Computed values

| Compound | Symmetry | System | Functional | Remark | Result | measured |
|---|---|---|---|---|---|---|
| INTa | P3m1 | atomically thin sheet, 1 ML | vdW-DF-cx | - | WF 3.81 eV | - |
| WCrSi4 (tungsten chromium silicide) | C2/m | Co-for-Cr substitution, 1/6 substitution | DFT (PBEsol) | - | energy of substitution 1.08 eV | - |
| SnSi4C3Ge2 | P3m1 | (11-20) surface, 5.2 Å film | PBE+D3(BJ) | - | near-Fermi-level density of states (DOS, window half-width ≈ 0.2 eV) 0.286 states/eV per atom | - |
| Al3As2P | I-4m2 | (100) face, 6.0 Å thick layer | HSE06@PBE | - | E_vac − E_CBM 4.81 eV | - |
| CdGa2SnO6 (cadmium gallium tin oxide) | P-3m1 | neutral Sn on the Ga site, periodic cell with 30 atoms | DFT (PBEsol) | - | mean outward relaxation of the nearest neighbours around the defect 0.119 Å; largest displacement of a host atom 0.197 Å | - |
| Ru-Rh compound RuRh3 | Pm-3m | - | DFT (PBEsol) | - | near-Fermi-level density of states (DOS, window half-width ≈ 0.4 eV) 1.225 states/eV per atom; modulus of rigidity (Hill average) 189.9 GPa; Young's modulus (Voigt–Reuss–Hill average) 473.0 GPa; mixing enthalpy (reference states: Ru and Rh, both in space group Fm-3m) 5.571 meV/atom; isotropic Poisson ratio (VRH) 0.246; v_L (polycrystal) 6.671 km s⁻¹ | - |
| Sn4S4SeTe3 | R3m | neutral S vacancy (site 1 of 2), 24-atom cell | DFT (PBEsol) | - | near-Fermi-level density of states (DOS, window half-width ≈ 0.4 eV) 0.337 states/eV per atom | - |
| magnesium germanium nitride (MgGeN2) | P3m1 | (11-20) face, 4.8 Å thick layer | PBE+D3 | - | IP 5.04 eV | - |
| molybdenum(IV) sulfide (MoS2) | - | atomically thin sheet | DFT (PBE) | - | E_vac − E_CBM 4.27 eV | - |
| ordered GeSe0.75Te0.25 | - | atomically thin sheet | WC | doubtful | E_vac − E_CBM 3.47 eV | - |
| KCu4S3 (potassium copper sulfide) | P4/mmm | neutral missing Cu atom, periodic cell with 32 atoms | WC | - | near-Fermi-level density of states (DOS, window half-width ≈ 0.4 eV) 0.534 states/eV per atom | - |
| ordered Sb2Se1.5Te1.5 | Pm | atomically thin sheet, 2 monolayers | PBE+D3(BJ) | doubtful | E_vac − E_CBM 4.80 eV | - |
| BO4Sb | I-4 | neutral missing B atom, relative to the pure elements, supercell of 24 atoms | PET-OMat-S+D3(BJ) (machine-learned potential) | - | E_form 10.35 eV | - |
| Hf3SSe4Te | - | atomically thin sheet | DFT (PBE) | doubtful: the cell and its end members may not have kept one structure | alloy formation energy referenced to the corresponding Hf3Se5Te and Hf3S5Te sheets 0.004 meV/atom | - |
| BaNiS2 (barium nickel sulfide) | P4/nmm | (100) face, 6.6 Å thick layer | DFT (r2SCAN) | - | WF 3.95 eV | - |
| zinc-blende gallium(III) arsenide | - | (110) face, 16.3 Å thick layer | WC | - | E_vac − E_CBM 4.13 eV | electron affinity = 4.07 eV (single crystal, (110) face, photoelectric threshold minus gap) |
| antimony(III) selenide (Sb2Se3) | Pnma | Ge-for-Sb substitution (5-fold site), 1/16 substitution | DFT (LDA) | - | computed maximum gap around the Fermi energy 0.621 eV; computed energy of the lowest unoccupied state relative to the highest occupied state 0.000 eV | undoped Sb2Se3 (Pnma): band gap = 1.15 eV |
| 2H-silicon carbide | - | neutral C on the Si site, -0.75% biaxial strain in the (0001) plane, 48-atom supercell | DFT (r2SCAN) | - | mean outward relaxation of the nearest neighbours around the defect -0.203 Å; largest displacement of a host atom 0.209 Å | - |
| sodium hexabromorhenate (Na2ReBr6) | - | atomically thin sheet | DFT (PBEsol) | - | formation energy per atom -0.98 eV/atom | - |
| Ni3Al5 | P4/mmm | - | DFT (PBEsol) | - | formation energy per atom -0.44 eV/atom | - |
| ordered Ba1.75Sr0.25ZnS3 | Pm | - | DFT (PBE) | - | conduction-band effective mass 0.50 m0 | - |
| ordered Ta0.5Nb0.5Co2 | F-43m | neutral Co on the Ta site, periodic cell with 24 atoms | DFT (PBEsol) | - | near-Fermi-level density of states (DOS, window half-width ≈ 0.4 eV) 1.438 states/eV per atom; spin polarization around the Fermi energy -12.48 %; max. atomic spin moment m_s 0.976 Bohr magnetons | - |
| ordered Cd0.2Zn0.8S0.2Te0.8 | Imm2 | - | DFT (PBE) | - | computed E_g (direct) 0.882 eV | - |
| HfZr2N3 | I4/mmm | - | MACE-MPA-0 (machine-learned potential) | - | cell volume per atom 12.1 Å3/atom | - |